Compound	Case	Functional	Remark	Result
F segregated at the Σ9 (221)[11̄0] symmetric tilt grain boundary in bcc Mo	Mo substitutional site, 1.8 Å off the boundary plane, 1 solute/0.89 nm²	r2SCAN	this method missed its lab check	ΔE_seg (bulk Mo substitutional reference, negative = exothermic segregation) -2.75 eV
interfacial Ru in the Mo(110)/Ti-TiN(111) coincidence interface (Ti-terminated TiN)	areal solute density 1/0.98 nm⁻², commensurate 14:13 surface cells, θ = 0.8°, ε(TiN) = 0.2%, -2.7%	PBEsol	not checked against measurements; an idealized interface, with no sites tried inside the TiN	energy change on moving the solute from a substitutional site in bulk Mo to the most stable segregation site -0.59 eV